DFT results

LiOH (P4/nmm); PBE+D3(BJ); harmonic average of the effective mass of holes over crystal directions: 1.788 m0
ordered MoSe$_{0.75}$S$_{1.25}$ (Cm), -2.4% biaxial strain in the (100) plane; r²SCAN+rVV10; harmonic average of the effective mass of holes over crystal directions: 0.964 m0